Calculated properties

According to GGA-PBEsol, the ordered Sn₀.₅Si₀.₅O₂ (100) surface [Pmn2₁] (t_film = 5.9 Å) has an E_vac − E_VBM of 7.54 eV.